Calculated properties

With r2SCAN+rVV10, we obtain for tetragonal (P42/nmc) HfO2 co-doped with 3.12 at.% Y and 3.12 at.% P (cation basis) (relaxed lattice parameters and positions (zero stress), one Hf30YPO64 SQS, no configurational averaging) (remark: not checked against measurements) a min(apc, bpc, cpc) of 5.059 Å, an intermediate pseudo-cubic cell parameter of 5.062 Å and a length of the longest pseudocubic cell edge of 5.178 Å.
With DFT (PBEsol), we obtain for antipolar orthorhombic (Pbca) ZrO2 with Lu on 6.25% of the cation sites and compensating vacancies on 1.56% of the O sites (clamped to the polar phase's (001) plane at 0% biaxial strain, in its own lowest orientation, one quasi-random Zr30Lu2O63 cell) (remark: not checked against measurements) a min(apc, bpc, cpc) of 5.043 Å, an intermediate pseudo-cubic cell parameter of 5.061 Å and a length of the longest pseudocubic cell edge of 5.261 Å.
Calculations on HfO2 in the antipolar Pbca structure, dual-substituted on the cation sublattice with 6.25% Y and 6.25% Ta (on a (001) polar-phase template at +2% epitaxial strain, in its own energetically favored orientation, one Hf28Y2Ta2O64 quasirandom configuration) with r2SCAN+rVV10 (remark: not checked against measurements) yield a min(apc, bpc, cpc) of 4.927 Å, an intermediate pseudo-cubic cell parameter of 5.131 Å and a length of the longest pseudocubic cell edge of 5.343 Å.
With HSE06 hybrid DFT, we obtain for t-HfO2:Eu (P42/nmc) with 18.8% Eu on the cation sublattice and 4.69% charge-compensating V_O on the O sublattice (relaxed lattice parameters and positions (zero stress), one Hf26Eu6O61 SQS, no configurational averaging) (remark: not checked against measurements; the tetragonal cell is distorted, and is tetragonal only on average; nearer to cubic than to tetragonal) a min(apc, bpc, cpc) of 5.153 Å, an intermediate pseudo-cubic cell parameter of 5.157 Å and a length of the longest pseudocubic cell edge of 5.168 Å.
With DFT (PBEsol), we obtain for polar orthorhombic (Pca21) ZrO2 with Ca on 6.25% of the cation sites and compensating vacancies on 3.12% of the O sites (clamped to the polar phase's (001) plane at 0% biaxial strain, in its own lowest orientation, one quasi-random Zr30Ca2O62 cell) (remark: not checked against measurements; the best-oriented polar phase is strongly distorted) a min(apc, bpc, cpc) of 5.079 Å, an intermediate pseudo-cubic cell parameter of 5.123 Å and a length of the longest pseudocubic cell edge of 5.206 Å.
With HSE06 hybrid DFT, we obtain for Mg-doped monoclinic Hf0.25Zr0.75O2 (P21/c) with Mg on 3.12% of cation sites and charge-compensating vacancies on 1.56% of O sites (relaxed lattice parameters and positions (zero stress), one Zr24Hf7MgO63 SQS, no configurational averaging) (remark: not checked against measurements) a min(apc, bpc, cpc) of 5.147 Å, an intermediate pseudo-cubic cell parameter of 5.186 Å and a length of the longest pseudocubic cell edge of 5.312 Å.
With DFT-LDA, we obtain for t-ZrO2:Eu (P42/nmc) with 6.25% Eu on the cation sublattice and 1.56% charge-compensating V_O on the O sublattice (relaxed lattice parameters and positions (zero stress), one Zr30Eu2O63 SQS, no configurational averaging) (remark: not checked against measurements) a min(apc, bpc, cpc) of 5.051 Å, an intermediate pseudo-cubic cell parameter of 5.064 Å and a length of the longest pseudocubic cell edge of 5.100 Å.
Calculations on Hf0.5Zr0.5O2 in the antipolar Pbca structure, dual-substituted on the cation sublattice with 3.12% Si and 3.12% Ce (relaxed lattice parameters and positions (zero stress), one Hf15Zr15SiCeO64 SQS, no configurational averaging) with r2SCAN meta-GGA (remark: not checked against measurements) yield a min(apc, bpc, cpc) of 5.029 Å, an intermediate pseudo-cubic cell parameter of 5.093 Å and a length of the longest pseudocubic cell edge of 5.242 Å.
Calculations on Gd:HfO2 in the antipolar Pbca phase, 6.25 cation% Gd, with compensating V_O on 1.56% of O sites (on a (001) polar-phase template at 0% epitaxial strain, in its own energetically favored orientation, one Hf30Gd2O63 quasirandom configuration) with r2SCAN+rVV10 (remark: not checked against measurements) yield a min(apc, bpc, cpc) of 5.036 Å, an intermediate pseudo-cubic cell parameter of 5.068 Å and a length of the longest pseudocubic cell edge of 5.251 Å.
Calculations on polar orthorhombic (Pca21) ZrO2 with Ba on 6.25% of the cation sites and compensating vacancies on 3.12% of the O sites (on a (111) polar-phase template at -2% epitaxial strain, in its own energetically favored orientation, one Zr30Ba2O62 quasirandom configuration) with r2SCAN+rVV10 (remark: not checked against measurements) yield a min(apc, bpc, cpc) of 5.016 Å, an intermediate pseudo-cubic cell parameter of 5.106 Å and a length of the longest pseudocubic cell edge of 5.277 Å.